Computed values

When LiNiGeO4 [Cmcm] is calculated with PBE+U, the ΔH_f is -1.74 eV atom⁻¹.